Calculated properties

Ca4As2S (100) in No. 122, outermost layer half a plane of Ca, subsurface As, from the bulk band edges by r2SCAN => E_vac − E_CBM 1.70 eV
rhombohedral barium bismuthate (0001) in No. 148, outermost layer half a plane of Bi, subsurface BaO3, from the bulk band edges by r2SCAN => E_vac − E_CBM 3.13 eV
ZnGeAsP (110) in No. 9, outermost layer half a plane of As, subsurface Zn, As and Ge, from the bulk band edges by HSE06 => E_vac − E_CBM 3.12 eV
BaAg2MgV2O8 (11-20) in No. 147, outermost layer half a plane of O, subsurface half a plane of O and O, from the bulk band edges by HSE06 => E_vac − E_CBM 2.78 eV